{"formula": "Heusler ZrAu2In", "sg": "Fm-3m", "case": "neutral Au vacancy, 32-atom cell", "xc": "HSE12s", "density of states within about 0.4 eV of the Fermi level [states/eV per atom]": 0.273}